First-principles data

formula  space group  method  minimum optical phonon frequency ω_min at the Γ point (imaginary modes negative) [cm-1]  phonon-limited basal-plane resistivity at 300 K [micro-ohm cm]  phonon contribution to the c-axis resistivity at 300 K [micro-ohm cm]  λe-ph  mean free path of electrons at 300 K [nm]
IrTaZr2  P42/mmc  PBEsol  85.21  50.56  58.65  0.785  2.372